{"compound": "hexagonal Bi2MnZr6", "space_group": "P-62m, no. 189", "method": "r2SCAN", "minimum zirconium–manganese bond distance d_min [Å]": 2.67, "minimum zirconium–bismuth bond distance d_min [Å]": 3.06}
{"compound": "CaPd4Zn2Al", "space_group": "R-3m", "method": "r2SCAN", "minimum palladium–aluminum bond distance d_min [Å]": 2.42, "minimum palladium–zinc bond distance d_min [Å]": 2.56, "minimum calcium–palladium bond distance d_min [Å]": 3.00}